According to r2SCAN, the (100) surface of SrY3GaS3 in Pm-3m has an adsorption energy of intact NH3 (r²SCAN) of -0.93 eV.

According to PBEsol, Ti9Na2N12 in No. 12 has a density ρ of 4.36 g/cm3, a formation energy ΔEcp relative to the most competing phases of 54 meV atom⁻¹ and a N(EF) of 0.25 per eV per atom.

At the r2SCAN+rVV10 level, IrRh3Bi4Ba8O20 in No. 1 shows a G-modulus of 42 GPa and an E of 108 GPa.

According to r2SCAN, Fe3Re3V10Sb2 in No. 25 has a net spin moment of 0.24 Bohr magnetons per atom.

At the r2SCANh level, WSr3O6 in No. 148 shows a net spin moment of 0.00 Bohr magnetons per atom.

At the r2SCAN level, the (0001) surface of TcIn22Sc8CaS48 in No. 146 shows a surface energy of 0.29 J m⁻².

At the r2SCAN level, Pt6Co2Fe in No. 162 shows a formation enthalpy of -0.18 eV/atom.

According to r2SCAN, Ni6GaGe2Sb in P21/c has a density ρ of 8.69 g/cm3, a formation energy ΔEcp relative to the most competing phases of 23 meV atom⁻¹, a cohesive energy of 4.37 eV/atom and a N(EF) of 0.59 per eV per atom.

According to r2SCAN, Al2Ti6Ge4C3 in No. 15 has an incompressibility of 137 GPa.

At the r2SCAN level, Lu4CoIr3 in Im-3m shows a density ρ of 15.07 g/cm3, a formation energy ΔEcp relative to the most competing phases of 0 meV atom⁻¹, a cohesive energy of 6.27 eV/atom and a N(EF) of 0.22 per eV per atom.

At the PBEsol level, Mo3RhPt2 in Pmma shows a net spin moment of 0.00 Bohr magnetons per atom.

At the r2SCAN level, In3Zn10Au14Li in No. 194 shows a density ρ of 13.11 g/cm3, a formation energy ΔEcp relative to the most competing phases of 9 meV atom⁻¹ and a N(EF) of 0.24 per eV per atom.

At the r2SCAN level, NbXeF7 in No. 14 shows an ion-clamped dielectric constant (r²SCAN) of 2.38.

At the HSEsol level, CuAgBaSiSe4 in No. 82 shows a computed bandgap of 1.50 eV.

At the r2SCAN level, ZrNb3SiS4 in I4/mcm (no spin) shows a density ρ of 3.06 g/cm3, a cohesive energy of 5.72 eV/atom and a N(EF) of 0.683 per eV per atom.

According to the study of doping limits (r2SCAN, against HSE06's band edges), Cu4Si5O12 in No. 82 has a lowest Fermi level attainable by p-type doping, referenced to the VBM of -0.85 eV and an n-type pinning energy below the CBM of 1.83 eV.